Computed values

Within RPBE, S substituting for Sc at the Σ3 (112)[1-10] symmetric tilt grain boundary in L12 Al3Sc (one solute atom per 1.64 nm²) (remark: not checked against measurements) is found to have a segregation energy from a substitutional site in bulk Al3Sc (negative if bound) (most stable site) of -1.68 eV.